First-principles data

- CdHg4Te5(100) surface (space group Imm2), 9.2 Å film: vdW-DF3-opt1 (remark: doubtful: it includes the strain energy of another functional's geometry) surface energy γ 0.27 J m-2
- Co5Pt2Ni (space group R3m): v2-sregTM density of states within about 0.4 eV of the Fermi energy 1.042 states/eV per atom, spin polarization ratio near the Fermi energy -63.86 %, maximum spin magnetic moment on a single atom 1.919 Bohr magnetons
- Ba2Pt3PdGa4 (space group C222), neutral Ga vacancy (site 2 of 3), 30-atom cell, from the pure elements: DFT-PBEsol E_form 1.66 eV
- BaZnBiSb (space group I4/mmm): DFT (r2SCAN) elastic constant C33 50.70 GPa, elastic constant C44 21.40 GPa, Poisson's ratio (Voigt–Reuss–Hill average) 0.261, vL (polycrystal) 3.113 km/s, polycrystalline transverse sound velocity 1.771 km/s, elastic-constant Debye temperature TD 185.8 K
- FeB-type ZrSi(110) surface, 9.9 Å film: SG4 vacuum work function 3.88 eV
- V6MnIn (space group Pm-3), Ti substituting for Mn, 1 in 4: DFT-PBEsol ΔE_sub 0.61 eV
- CaSnO3 (space group R-3), Ag substituting for Sn, 1 in 6: rev-vdW-DF2 total spin magnetic moment of the cell 1 Bohr magnetons, maximum spin magnetic moment on a single atom 0.264 Bohr magnetons
- Fe3Co4NiB4 (space group Cmm2), point defect Ni_Co^0 (next to 4 B, 3 Co, 5 Fe and 3 Ni), 36-atom cell: DFT-PBEsol density of states within about 0.4 eV of the Fermi energy 0.896 states/eV per atom, spin polarization ratio near the Fermi energy -34.06 %, total spin magnetic moment of the cell 26.57 Bohr magnetons, maximum spin magnetic moment on a single atom 1.854 Bohr magnetons